Simulation summary

formula & theory & valence band discontinuity ΔE$_{v}$ (positive if higher in the film) [eV] & conduction band discontinuity ΔE$_{c}$ (positive if higher in the film) [eV] \\
\hline
ε-GaSe(0001) grown on rhombohedral Bi$_{2}$Se$_{3}$(0001) & r2SCAN+rVV10 with HSE06 band edges & 0.462 & 2.02 \\
tetragonal GeO$_{2}$(110) grown on hexagonal MoS$_{2}$(0001) & r2SCAN+rVV10 with HSE06 band edges & -3.75 & -1.45 \\
R-3 MgTiO3(10-14) on Pnnm OsP2(010), fit 2 & r2SCAN+rVV10 with HSE06 band edges & -3.03 & 0.856 \\
tetragonal MgAs$_{4}$(100) grown on monoclinic Cu$_{2}$SiSe$_{3}$(010) & r2SCAN+rVV10 with HSE06 band edges & 0.372 & 0.361 \\
orthorhombic Ca$_{2}$SnO$_{4}$(010) grown on cubic Si(100), fit 3 & r2SCAN+rVV10 with HSE06 band edges & -3.81 & -0.455 \\
monoclinic ZnAs$_{2}$(100) grown on chalcopyrite MgGeP$_{2}$(100) & r2SCAN+rVV10 with HSE06 band edges & 0.541 & -0.664 \\
Pm-3m BaSnO3(110) on F-43m GaAs(110) & r2SCAN+rVV10 with HSE06 band edges & -3.37 & -2.09 \\
cubic Ar(110) grown on hexagonal ZnO(11$\bar{2}$0) & r2SCAN+rVV10 with HSE06 band edges & -4.44 & 3.45 \\
orthorhombic Si$_{2}$N$_{2}$O(110) grown on rhombohedral MgTiO$_{3}$(01$\bar{1}$2) & r2SCAN+rVV10 with HSE06 band edges & 0.594 & 1.98 \\
rhombohedral MgTiO$_{3}$(0001) grown on rhombohedral Y$_{6}$WO$_{12}$(10$\bar{1}$1) & r2SCAN+rVV10 with HSE06 band edges & -1.27 & -0.425 \\
zircon-type HfSiO$_{4}$(101) grown on trigonal ZrSe$_{2}$(0001), fit 2 & r2SCAN+rVV10 with HSE06 band edges & -0.868 & 5.58 \\
hexagonal CaAgP(10$\bar{1}$0) grown on cubic BaZrO$_{3}$(100) & r2SCAN+rVV10 with HSE06 band edges & 4.23 & -0.304 \\